Simulation summary

1. interstitial H near the GeO2/Ge(001) interface, on the a-GeO2 side, 5.0 Å from interface 1, bonds to O: 1 at charge +1, 1 at charge -1: HISS (remark: one site in one model; a metastable level in HSE06; the H stays a proton, with its electrons on the stack's own atoms; not converged with the cell's size; its depth differs with its charge; the same calculation in HSE06 missed its lab check) +1/0 CTL with respect to the VBM of Ge 0.54 eV
2. dangling bond on a Ge atom bonded to three Ge, with added OH, near the interface of HfO2 on Ge(001), depth 0.6 Å in the Ge, lower (001) face against HfO2, interface 2: HISS (remark: one site in one model; a metastable level in HSE06; a lower structure may be missing; the passivant also bonds to other atoms; the passivant doesn't stay bonded at the defect; the defect moves or rebonds away from this site; the same calculation in HSE06 missed its lab check) -1/-2 CTL with respect to the VBM of Ge 0.66 eV